Relaxed structures from a DFT study of these cases:
- atomic P on the Co/Si-terminated CoSi2(110) surface; 1.2 P atoms/nm²
- subsurface interstitial P under the Co/Si-terminated CoSi2(110) surface; 1.2 P atoms/nm²
- inward diffusion of P at the Co/Si-terminated CoSi2(110) surface; 1.2 P atoms/nm²
- outward diffusion of P at the Co/Si-terminated CoSi2(110) surface; 1.2 P atoms/nm²
- the transition state for diffusion of P into the Co/Si-terminated CoSi2(110) surface; 1.2 P atoms/nm²

They can include metastable forms, forms that only their symmetry keeps from distorting, and reference structures, such as a clean host or a free molecule. Many lattices were held, and may come from another functional. Learned potentials proposed many of the starting structures, and made any amorphous part.

A slab (24 Co, 1 P and 48 Si atoms), relaxed in rev-vdW-DF2 with the first 24 atoms held:
73
Lattice="9.2596 0 0 -3.0865 8.73 0 0 0 23" pbc="T T F"
Si 0.772 1.091 5.5
Co 3.086 1.091 5.5
Si 5.401 1.091 5.5
Co 0 3.274 5.5
Si 2.315 3.274 5.5
Si 6.945 3.274 5.5
Si -0.772 5.456 5.5
Si 3.858 5.456 5.5
Co 6.173 5.456 5.5
Si 0.772 7.639 5.5
Co 3.086 7.639 5.5
Si 5.402 7.639 5.5
Co 0 0 7.39
Si 2.315 0 7.39
Si 6.945 0 7.39
Si -0.772 2.183 7.39
Si 3.858 2.183 7.39
Co 6.173 2.183 7.39
Si 0.772 4.365 7.39
Co 3.087 4.365 7.39
Si 5.401 4.365 7.39
Si -2.315 6.548 7.39
Co 0 6.548 7.39
Si 2.315 6.548 7.39
Si 0.77 1.09 9.286
Co 3.087 1.091 9.285
Si 5.405 1.091 9.286
Co 0.002 3.275 9.278
Si 2.32 3.277 9.292
Si 6.946 3.271 9.286
Si -0.769 5.461 9.292
Si 3.857 5.451 9.292
Co 6.174 5.456 9.284
Si 0.768 7.635 9.292
Co 3.086 7.636 9.278
Si 5.402 7.641 9.286
Co 0 0 11.18
Si 2.315 0.004 11.181
Si 6.949 0.003 11.162
Si 3.861 2.177 11.181
Co 6.175 2.181 11.179
Si 8.486 2.177 11.162
Si 0.778 4.372 11.154
Co 3.094 4.359 11.188
Si 5.408 4.364 11.181
Si 2.311 6.539 11.154
Si 6.941 6.546 11.181
Co -0.005 6.551 11.187
Co 0.008 3.279 13.002
Co 3.085 7.63 13.001
Si 0.76 1.085 13.105
Co 3.089 1.089 13.062
Si 5.419 1.094 13.103
Si 2.327 3.294 13.109
Si 6.948 3.257 13.104
Si 3.843 5.438 13.11
Si -0.751 5.47 13.109
Co 6.176 5.454 13.063
Si 0.766 7.615 13.109
Si 5.404 7.653 13.104
Si 3.858 2.214 14.919
Si 5.371 4.354 14.919
Si -2.278 6.555 14.919
Si -0.765 8.695 14.92
Si -0.766 2.185 14.977
Co 6.167 2.187 14.964
Si 0.641 4.175 14.953
Co 3.043 4.395 15.031
Co 0.049 6.513 15.03
Si 2.451 6.734 14.953
Co -3.074 8.722 14.965
Si 3.858 8.724 14.976
P 1.546 5.454 16.557

A slab (24 Co, 1 P and 48 Si atoms), relaxed in rev-vdW-DF2 with the first 24 atoms held:
73
Lattice="9.2596 0 0 -3.0865 8.73 0 0 0 23" pbc="T T F"
Si 0.772 1.091 5.5
Co 3.086 1.091 5.5
Si 5.401 1.091 5.5
Co 0 3.274 5.5
Si 2.315 3.274 5.5
Si 6.945 3.274 5.5
Si -0.772 5.456 5.5
Si 3.858 5.456 5.5
Co 6.173 5.456 5.5
Si 0.772 7.639 5.5
Co 3.086 7.639 5.5
Si 5.402 7.639 5.5
Co 0 0 7.39
Si 2.315 0 7.39
Si 6.945 0 7.39
Si -0.772 2.183 7.39
Si 3.858 2.183 7.39
Co 6.173 2.183 7.39
Si 0.772 4.365 7.39
Co 3.087 4.365 7.39
Si 5.401 4.365 7.39
Si -2.315 6.548 7.39
Co 0 6.548 7.39
Si 2.315 6.548 7.39
Si 0.765 1.095 9.285
Co 3.083 1.093 9.269
Si 5.4 1.101 9.287
Co -0.007 3.279 9.309
Si 2.311 3.277 9.287
Si 6.935 3.266 9.295
Si -0.767 5.467 9.293
Si 3.86 5.451 9.287
Co 6.175 5.456 9.296
Si 0.771 7.637 9.281
Co 3.088 7.642 9.271
Si 5.409 7.643 9.288
Si 6.96 0.016 11.136
Si 2.32 6.53 11.141
Si -0.782 8.729 11.139
Co -0.001 0.014 11.184
Si -0.773 2.22 11.22
Si 3.846 2.186 11.16
Co 6.168 2.186 11.201
Si 0.751 4.356 11.217
Co 3.081 4.361 11.179
Si 5.414 4.378 11.199
Co 0.002 6.55 11.193
Si 6.94 6.533 11.194
Co 3.021 1.098 12.999
Si 5.365 1.054 13.049
Co 3.162 7.611 12.97
Si 0.838 7.681 13.011
Si 0.72 1.136 13.062
Si 2.282 3.31 13.081
Si 3.902 5.422 13.072
Co 6.232 5.422 13.147
Si 5.475 7.624 13.087
Si 6.869 3.193 13.172
Co -0.06 3.337 13.208
Si -0.713 5.576 13.173
Co 3.083 4.379 14.946
Si 3.937 8.594 14.931
Co 0.056 0.036 14.955
P 2.298 0.232 14.979
Si 8.319 2.111 14.959
Si 3.684 2.174 14.96
Si 5.383 4.247 14.966
Si 0.809 4.601 14.954
Si -2.214 6.591 14.97
Si 2.476 6.588 14.954
Co 0.179 6.926 15.042
Co 5.96 1.911 15.069
Si 1.674 8.704 16.175

A slab (24 Co, 1 P and 48 Si atoms), relaxed in rev-vdW-DF2 with the first 24 atoms held:
73
Lattice="9.2596 0 0 -3.0865 8.73 0 0 0 23" pbc="T T F"
Si 0.772 1.091 5.5
Co 3.086 1.091 5.5
Si 5.401 1.091 5.5
Co 0 3.274 5.5
Si 2.315 3.274 5.5
Si 6.945 3.274 5.5
Si -0.772 5.456 5.5
Si 3.858 5.456 5.5
Co 6.173 5.456 5.5
Si 0.772 7.639 5.5
Co 3.086 7.639 5.5
Si 5.402 7.639 5.5
Co 0 0 7.39
Si 2.315 0 7.39
Si 6.945 0 7.39
Si -0.772 2.183 7.39
Si 3.858 2.183 7.39
Co 6.173 2.183 7.39
Si 0.772 4.365 7.39
Co 3.087 4.365 7.39
Si 5.401 4.365 7.39
Si -2.315 6.548 7.39
Co 0 6.548 7.39
Si 2.315 6.548 7.39
Si 0.772 1.091 9.334
Co 3.125 1.075 9.256
Si 5.456 1.064 9.274
Co -0.028 3.304 9.256
Si 2.313 3.271 9.252
Si 6.932 3.27 9.29
Co 6.14 5.436 9.294
Si -0.816 5.498 9.274
Si 0.773 7.626 9.29
Co 3.079 7.601 9.294
Si 5.396 7.631 9.306
Si 3.831 5.417 9.35
Si 4.038 2.107 11.098
Si 0.64 4.509 11.098
Si 2.298 0.014 11.173
Si -0.753 2.171 11.173
Co 6.245 2.175 11.217
Si 5.398 4.365 11.222
Si 2.316 6.544 11.222
Si 6.913 6.52 11.198
Co -0.03 6.613 11.216
Si 3.843 8.691 11.198
Co 6.136 8.677 11.234
Co 3.044 4.304 11.28
P 1.798 2.542 11.808
Co 3.04 1.205 13.057
Co 0.124 3.268 13.057
Co 6.198 5.427 13.077
Co 3.051 7.652 13.077
Si 5.409 1.13 13.173
Si 7.008 3.256 13.161
Si -0.737 5.476 13.173
Si 3.872 5.474 13.229
Si 5.371 7.596 13.185
Si 0.734 7.693 13.161
Si 0.647 0.915 13.268
Si 2.449 3.462 13.728
Co 6.214 2.199 15.022
Si 6.929 6.516 15.023
Co 0.002 6.591 15.022
Si 3.834 8.705 15.023
Si 2.371 0.088 15.07
Si -0.707 2.265 15.07
Si 5.506 4.429 15.07
Si 2.34 6.667 15.07
Co 6.144 8.689 15.111
Si 3.899 2.061 15.173
Si 0.644 4.363 15.172
Co 3.234 4.574 15.329

A slab (24 Co, 1 P and 48 Si atoms), relaxed in rev-vdW-DF2 with the first 24 atoms held:
73
Lattice="9.2596 0 0 -3.0865 8.73 0 0 0 23" pbc="T T F"
Si 0.772 1.091 5.5
Co 3.086 1.091 5.5
Si 5.401 1.091 5.5
Co 0 3.274 5.5
Si 2.315 3.274 5.5
Si 6.945 3.274 5.5
Si -0.772 5.456 5.5
Si 3.858 5.456 5.5
Co 6.173 5.456 5.5
Si 0.772 7.639 5.5
Co 3.086 7.639 5.5
Si 5.402 7.639 5.5
Co 0 0 7.39
Si 2.315 0 7.39
Si 6.945 0 7.39
Si -0.772 2.183 7.39
Si 3.858 2.183 7.39
Co 6.173 2.183 7.39
Si 0.772 4.365 7.39
Co 3.087 4.365 7.39
Si 5.401 4.365 7.39
Si -2.315 6.548 7.39
Co 0 6.548 7.39
Si 2.315 6.548 7.39
Si 6.971 3.197 9.159
Si 0.77 1.099 9.287
Co 3.092 1.118 9.285
Si 5.399 1.147 9.343
Co 0.006 3.274 9.269
Si 2.29 3.283 9.268
Si -0.716 5.522 9.284
Si 3.783 5.491 9.283
Si 0.77 7.671 9.3
Co 3.096 7.69 9.297
Si 5.403 7.667 9.315
Co 6.177 5.424 9.395
Si 2.31 0.103 11.206
Si 6.893 0.091 11.212
Co 9.214 0.099 11.23
Si -0.738 2.227 11.25
Si 3.786 2.205 11.203
Co 2.79 4.399 11.218
Si 4.914 4.434 11.213
Si 2.277 6.64 11.203
Co -0.01 6.671 11.237
Si -2.305 6.788 11.212
Co 6.152 2.352 11.265
Si 0.519 4.399 11.276
P 7.112 4.389 11.254
Co 6.149 5.423 12.96
Co 3.06 1.156 13.081
Co 3.077 7.7 13.058
Si 0.742 1.1 13.203
Si 5.373 1.148 13.195
Si 2.253 3.318 13.207
Si 3.77 5.507 13.19
Si -0.745 5.565 13.238
Si 0.755 7.703 13.188
Si 5.381 7.665 13.161
Co -0.059 3.278 13.267
Si 6.894 3.198 13.44
Si 2.315 0.1 15.019
Si 3.769 2.192 15.044
Co 3.074 4.419 15.042
Si 0.785 4.464 15.034
Si 6.847 6.456 15.022
Co 6.164 8.679 15.041
Si 8.448 2.09 15.088
Si 5.403 4.466 15.068
Co -0.038 6.633 15.073
Si 2.31 6.657 15.055
Si 3.795 8.68 15.071
Co 6.082 2.135 15.173

A slab (24 Co, 1 P and 48 Si atoms), relaxed in rev-vdW-DF2 with the first 24 atoms held:
73
Lattice="9.2596 0 0 -3.0865 8.73 0 0 0 23" pbc="T T F"
Si 0.772 1.091 5.5
Co 3.086 1.091 5.5
Si 5.401 1.091 5.5
Co 0 3.274 5.5
Si 2.315 3.274 5.5
Si 6.945 3.274 5.5
Si -0.772 5.456 5.5
Si 3.858 5.456 5.5
Co 6.173 5.456 5.5
Si 0.772 7.639 5.5
Co 3.086 7.639 5.5
Si 5.402 7.639 5.5
Co 0 0 7.39
Si 2.315 0 7.39
Si 6.945 0 7.39
Si -0.772 2.183 7.39
Si 3.858 2.183 7.39
Co 6.173 2.183 7.39
Si 0.772 4.365 7.39
Co 3.087 4.365 7.39
Si 5.401 4.365 7.39
Si -2.315 6.548 7.39
Co 0 6.548 7.39
Si 2.315 6.548 7.39
Si 0.686 0.97 9.073
Si 5.391 1.144 9.334
Si 6.961 3.284 9.309
Si 2.46 3.479 9.29
Si -0.718 5.464 9.334
Si 3.903 5.52 9.309
Co 6.219 5.486 9.297
Si 0.776 7.658 9.309
Co 3.099 7.692 9.297
Co 3.031 1.156 9.406
Co 0.079 3.244 9.406
Si 5.424 7.671 9.364
P 1.392 1.969 10.874
Si 6.99 0.051 11.203
Si 5.463 4.449 11.228
Si -2.282 6.607 11.203
Si 2.374 6.633 11.228
Co 0.106 0.15 11.272
Co 6.148 2.234 11.252
Si 3.902 2.255 11.331
Si 0.825 4.43 11.332
Co 3.172 4.485 11.27
Co 0.056 6.541 11.252
Si 8.337 2.332 11.386
Si -0.58 8.638 11.386
Co 6.229 5.551 13.078
Co 3.157 7.724 13.078
Co 3.149 1.121 13.245
Si 5.471 1.154 13.226
Co 0.007 3.343 13.245
Si 2.377 3.362 13.214
Si 6.919 3.363 13.237
Si -0.736 5.544 13.226
Si 3.915 5.538 13.211
Si 0.864 7.644 13.237
Si 5.465 7.729 13.198
Si 0.8 1.131 13.343
Si 3.926 2.312 15.031
Si 0.871 4.473 15.031
Co 0.011 0.016 15.134
Si 6.934 0.014 15.084
Si 8.484 2.187 15.057
Co 6.207 2.255 15.091
Co 3.155 4.463 15.076
Si 5.496 4.504 15.079
Si -2.299 6.543 15.084
Co 0.056 6.604 15.091
Si 2.414 6.683 15.079
Si -0.766 8.729 15.058

A slab (24 Co, 1 P and 48 Si atoms), relaxed in rev-vdW-DF2 with the first 24 atoms held:
73
Lattice="9.2596 0 0 -3.0865 8.73 0 0 0 23" pbc="T T F"
Si 0.772 1.091 5.5
Co 3.086 1.091 5.5
Si 5.401 1.091 5.5
Co 0 3.274 5.5
Si 2.315 3.274 5.5
Si 6.945 3.274 5.5
Si -0.772 5.456 5.5
Si 3.858 5.456 5.5
Co 6.173 5.456 5.5
Si 0.772 7.639 5.5
Co 3.086 7.639 5.5
Si 5.402 7.639 5.5
Co 0 0 7.39
Si 2.315 0 7.39
Si 6.945 0 7.39
Si -0.772 2.183 7.39
Si 3.858 2.183 7.39
Co 6.173 2.183 7.39
Si 0.772 4.365 7.39
Co 3.087 4.365 7.39
Si 5.401 4.365 7.39
Si -2.315 6.548 7.39
Co 0 6.548 7.39
Si 2.315 6.548 7.39
Si 0.764 1.083 9.293
Co 3.08 1.094 9.309
Si 5.397 1.096 9.285
Co 0.002 3.271 9.294
Si 2.319 3.285 9.293
Si 6.944 3.264 9.288
Si -0.765 5.456 9.286
Si 3.85 5.453 9.287
Co 6.172 5.452 9.271
Si 0.769 7.64 9.287
Co 3.085 7.641 9.269
Si 5.405 7.641 9.281
Si 6.944 0.008 11.14
Si 5.393 4.345 11.135
Si -2.296 6.547 11.142
Si 2.319 0.021 11.217
Si -0.758 2.19 11.193
Si 3.825 2.169 11.22
Co 6.162 2.178 11.184
Si 0.766 4.348 11.198
Co 3.083 4.367 11.199
Co 0.004 6.553 11.179
Si 2.31 6.556 11.161
Co -3.085 8.726 11.193
Co 6.224 5.394 12.97
Si 3.883 5.5 13.048
Si 5.388 7.561 13.012
Co 3.063 7.695 13
Si 5.347 1.123 13.063
Co 0.054 3.229 13.142
Si 6.986 3.208 13.087
Si -0.723 5.426 13.073
Si 0.73 7.656 13.082
Si 0.682 0.996 13.175
Co 3.011 1.126 13.207
Si 2.367 3.371 13.171
Si 5.556 4.336 14.929
Co -0.011 6.544 14.947
Co 6.163 2.117 14.955
Si 8.488 2.082 14.973
Si 3.874 2.363 14.956
Si 0.872 4.414 14.968
Si 6.963 6.383 14.952
Si 2.27 6.712 14.962
Co 5.882 8.438 15.041
Si -0.978 8.614 14.954
P 3.636 8.664 14.982
Co 3.27 4.65 15.065
Si 4.704 6.44 16.181

A slab (24 Co, 1 P and 48 Si atoms), relaxed in rev-vdW-DF2 with the first 24 atoms held:
73
Lattice="9.2596 0 0 -3.0865 8.73 0 0 0 23" pbc="T T F"
Si 0.772 1.091 5.5
Co 3.086 1.091 5.5
Si 5.401 1.091 5.5
Co 0 3.274 5.5
Si 2.315 3.274 5.5
Si 6.945 3.274 5.5
Si -0.772 5.456 5.5
Si 3.858 5.456 5.5
Co 6.173 5.456 5.5
Si 0.772 7.639 5.5
Co 3.086 7.639 5.5
Si 5.402 7.639 5.5
Co 0 0 7.39
Si 2.315 0 7.39
Si 6.945 0 7.39
Si -0.772 2.183 7.39
Si 3.858 2.183 7.39
Co 6.173 2.183 7.39
Si 0.772 4.365 7.39
Co 3.087 4.365 7.39
Si 5.401 4.365 7.39
Si -2.315 6.548 7.39
Co 0 6.548 7.39
Si 2.315 6.548 7.39
Co 3.044 7.58 9.197
Si 0.756 1.091 9.325
Co 3.084 1.108 9.307
Si 5.4 1.126 9.303
Co 0.03 3.317 9.276
Si 2.342 3.306 9.313
Si 6.949 3.26 9.325
Si 3.871 5.439 9.285
Si -0.75 5.494 9.314
Co 6.188 5.459 9.307
Si 0.749 7.646 9.285
Si 5.434 7.649 9.303
Si 3.753 8.581 10.917
Si 2.286 0.052 11.213
Si 3.901 2.202 11.194
Si -0.619 2.4 11.18
Si 0.823 4.441 11.209
Co 3.139 4.399 11.219
Si 5.457 4.355 11.213
Si -2.314 6.595 11.195
Co 0.012 6.611 11.22
Si 2.33 6.571 11.233
Co 9.155 0.089 11.345
Co 6.292 2.113 11.347
P 7.554 0.86 12.791
Co 3.069 1.156 13.053
Si 3.898 5.516 13.142
Co 6.233 5.461 13.053
Si 0.81 7.701 13.142
Co 3.193 7.794 13.067
Co 0.09 3.407 13.175
Si 2.404 3.357 13.168
Si -0.729 5.573 13.168
Si 0.849 1.14 13.254
Si 6.96 3.363 13.254
Si 5.238 1.221 13.359
Si 5.575 7.529 13.359
Si 8.409 2.071 14.856
Si 0.904 4.564 14.922
Co 3.164 4.467 15.025
Co 0.059 6.662 15.027
Si 2.4 6.678 15.038
Si 2.415 0.136 15.067
Si 3.741 2.219 15.139
Si 5.486 4.501 15.068
Si -2.252 6.444 15.14
Co 6.095 2.259 15.152
Co -2.987 8.682 15.153
Si 3.808 8.666 15.289
